| Formula | System | Method | Remark | Harmonic wavenumber [cm-1] |
|---|---|---|---|---|
| monoclinic HfO2 | nearest-neighbor N_{O}–Si_{Hf} pair, charge -1, at a 4-fold site of O, C1 symmetry, local vibrational mode: the 2nd highest of 2 | HSE06 at r2SCAN's lattice | its lab check passed, but had no case like this; may lie within the host's longitudinal optical band | 852 |
| pristine Ru(0001) slab | band of the up-and-down vibration of H bonded to three Ru (one mode per cell) at the reacting site before the step NMe2* + H* → HNMe2 (earlier: HNMe2 dissociates at a bond to H), A_cell = 1.0 nm² | rev-vdW-DF2 | such values missed their lab check in r2SCAN+rVV10 | 1105 |